At the DFT (r2SCAN) level, ErIr2Al3 in P6/mmm shows a mass density of 10.34 g/cm³ and a D(E_F) of 0.476 per eV per atom. According to r2SCAN+rVV10, Sn4Sb2Te in R-3m has a net magnetic moment μ of 0.0 μB per atom. At the r2SCAN+rVV10 level, GaSi2O4(AsO4) in P32 shows a calculated band gap of 4.2 eV. At the DFT (r2SCAN) level, Li4Mg24Zn8Hf3O40 in P1 shows a modulus of rigidity (G) of 91 GPa and a Young's modulus of 228 GPa. According to DFT (r2SCAN), Zn4PSeSCl(101) in Pc has a surface energy σ of 0.4 J/m². At the DFT (r2SCAN) level, ordered Mg0.6Hg0.4BeF4 in I41/a shows a calculated band gap of 4.5 eV. At the DFT (r2SCAN) level, the He interstitial (He_i) in Ti5WPt7Ge5Sb2 in P1 shows a binding energy of a single interstitial He atom of -0.75 eV, a volume change on inserting one He atom of 2.9 Å^3 and a ΔM_tot of the cell on adding one He atom of 0.00 Bohr magnetons. According to HSE06+D3, Cs4Ca3As2S2 in Cccm has a net magnetic moment μ of 0.0 μB per atom. According to DFT (PBEsol), Na2LaO(PO4) in Pna21 has a net magnetic moment μ of 0.0 μB per atom. According to DFT (r2SCAN), cubic antiperovskite PdCu3N(100) (remark: on the PdCu side of (100), next to Cu and Pd) has a r2SCAN activation energy for dissociation of adsorbed CO2 of 1.26 eV, an energy barrier for dissociating gaseous CO2 on the surface (r²SCAN) of 0.63 eV, a r²SCAN co-adsorption energy of adjacent CO2 fragments of 0.58 eV and an energy of the CO2 dissociation transition state with the r2SCAN functional of 0.63 eV. According to r2SCAN+U+rVV10, FeO(NO3) in Pna21 has a calculated band gap of 2.8 eV. According to r2SCAN+rVV10, SnGe6As2 in P-3m1 has a mass density of 5.64 g/cm³, a formation energy ΔE_cp relative to the most competing phases of 146 meV per atom, a cohesive energy (E_coh) of 3.66 eV atom⁻¹ and a D(E_F) of 0.38 per eV per atom. According to DFT (r2SCAN), the (0001) surface of La4Cu3Ge2O6 in P-3m1 has a surface energy σ of 0.4 J/m². According to DFT (r2SCAN), SmCo2In in Pmma has an E_form of -0.3 eV atom⁻¹. At the r2SCAN+U level, Mg3NiO4 in Cmcm shows a maximum local magnetic moment of 1.66 Bohr magnetons, a μ_0M of 0.00 T and an E(lowest non-FM order) − E(FM) of -50 meV per magnetic atom. According to DFT (PBEsol), Ta3Nb2S2 in I4/mmm has a compression modulus of 142 GPa. According to hybrid DFT (HSE06), MgIn2SnAs4 in I-4 has a calculated band gap of 0.8 eV. According to hybrid DFT (HSE06), HfNiGe in F-43m has a calculated minimum vertical gap between the valence and conduction bands of 1.70 eV and a calculated band-gap energy (incl. SOC) of 0.65 eV. At the DFT (r2SCAN) level, CaY2C in R-3m shows a compression modulus of 41 GPa. According to r2SCAN+rVV10, ZrNb2S6 in P63/mcm has an E_form of -1.3 eV atom⁻¹. At the r2SCAN+rVV10 level, NaCu2SbS4(100) in I-4 shows a surface energy σ of 0.5 J/m². According to r2SCAN+rVV10, RbNbSe2 in Pnma has a cell volume per atom of 28 Å^3/atom. At the DFT (r2SCAN) level, a neutral vacant Ni site (Va_Ni) in marcasite-type NiSb2 shows a vacancy-induced change in total magnetic moment of 0.00 Bohr magnetons. At the DFT (r2SCAN) level, Rb3TaO4 in Pnma shows a modulus of rigidity (G) of 7 GPa and a Young's modulus of 21 GPa.